{"formula": "Ca1 Fe1 Ni1 Si2", "sg": "I-4m2", "case": "-3% (001) biaxial strain", "xc": "DFT (r2SCAN)", "volume [Å³/atom]": 14.5}
{"formula": "Cd4SSe3", "sg": "Pmm2", "case": "on the lattice of Hg4SSe3", "xc": "hybrid DFT (HSE06)", "electron effective mass [m_e]": 0.12}